DFT results

When Mg diffusion along the Σ3 (112)[1-10] symmetric tilt grain boundary in fcc Cu is calculated with PBEsol (remark: the same calculation in r2SCAN missed its lab check), the migration barrier of the pair of substitutional Mg and a vacancy on Cu sites (along [1-10]) is 0.60 eV, the migration barrier of the pair of substitutional Mg and a vacancy on Cu sites (along [11-1]) is 1.10 eV, the migration barrier of the Mg interstitial or interstitialcy (along [1-10]) is 0.75 eV and the migration barrier of the Mg interstitial or interstitialcy (along [11-1]) is 1.01 eV.